First-principles data

amorphous InGaZnO4 cooled from the melt at 270 K/ps, Zn atom (bonded to 4 O; 2.38 Å from the defect) at interstitial H (charge -1; as a hydroxyl; nearest metals Zn at 2.4 Å, Zn at 2.5 Å, Ga at 2.5 Å, Zn at 2.9 Å and Zn at 3.1 Å)
functional: DFT (r2SCAN)
remark: not checked against measurements; a learned potential made the glass; metals trap two of the electrons, and in HSE06 such forms are almost never as stable as charge +1; without the cell's charged background, about 0.2 eV higher per unit of positive charge; with the core hole its sign may differ
initial-state Zn 1s binding-energy shift (relative to its element's mean in the defect-free film): 0.34 eV
initial-state Zn 1s binding-energy shift (relative to the same atom without the defect): 0.47 eV